PET-OMat-S (machine-learned potential) gives tetragonal CaSc4Zn5 [P4/mmm, #123] a volume of 19.9 Å³/atom.
r²SCAN+D3(BJ) gives monoclinic BaSb2O4 [C2/m, #12] a volume of 20.6 Å³/atom.
PET-MAD-S 1.6 (machine-learned potential) gives tetragonal Sc5GeTe4 [I4/m, #87] a volume of 24.7 Å³/atom.
r2SCAN gives monoclinic GaInAsSb [P2/m, #10] a volume of 29.3 Å³/atom.
PET-OMat-S (machine-learned potential) gives Mg3ZnS2Se2 [Pm] a volume of 24.1 Å³/atom.
LDA gives orthorhombic Mg2AsSb3 [Cmc21, #36] a volume of 31.7 Å³/atom.
MS2 predicts that monoclinic Sn5SiN8 [Pm, #6] has a volume of 15.1 Å³/atom.
PET-OMat-S (machine-learned potential) gives tetragonal MoPd6Zn [P4/mmm, #123] a volume of 15.0 Å³/atom.
r2SCAN gives trigonal Zr2N [P-3m1, #164] a volume of 16.4 Å³/atom.
HSE06 predicts that orthorhombic Zr4AlIn [Amm2, #38] has a volume of 21.4 Å³/atom.
MACE-MPA-0 (machine-learned potential) gives Cr2Pt6B [Fm-3m] a volume of 14.7 Å³/atom.
HSE12s predicts that Ag2ClBr [I-42d] has a volume of 29.4 Å³/atom.
MACE-MPA-0 (machine-learned potential) predicts that tetragonal Ru4CoAl5 [P4/mmm, #123] has a volume of 13.2 Å³/atom.
HSE06 gives AuAlGeSe4 [C2] a volume of 25.0 Å³/atom.
MACE-MPA-0 (machine-learned potential) gives monoclinic Hf3Ta2AlC2 [Cm, #8] a volume of 16.2 Å³/atom.
HSE06 predicts that triclinic FeSi4As2P2 [P1, #1] has a volume of 16.7 Å³/atom.
SevenNet-0 (machine-learned potential) predicts that Hf3Ir3Co3AlIn2 [Imm2] has a volume of 16.0 Å³/atom.
PBEsol predicts that monoclinic CaY2HfP4 [P2/m, #10] has a volume of 20.9 Å³/atom.
EAM (force field) gives TiAuAl [P-6m2] (remark: doubtful: it relaxed to a cell whose proportions differ from the given one's by over 8%) a volume of 18.0 Å³/atom.
HSE06 gives Sc2CrH6 [Fm-3m] a volume of 7.7 Å³/atom.
PBEsol predicts that cubic Sc3TiCo16Au4 [P-43m, #215] has a volume of 12.8 Å³/atom.
MACE-MPA-0 (machine-learned potential) gives Ca2MgCo2 [C2/m] (remark: doubtful: it relaxed to a cell whose proportions differ from the given one's by over 8%) a volume of 21.7 Å³/atom.
r2SCAN predicts that tetragonal CaMg2Cu4 [I4/mmm, #139] has a volume of 16.8 Å³/atom.
PET-MAD-S 1.6+D3(BJ) (machine-learned potential) gives monoclinic Bi2Sb2S3Te3 [P2/m, #10] a volume of 29.7 Å³/atom.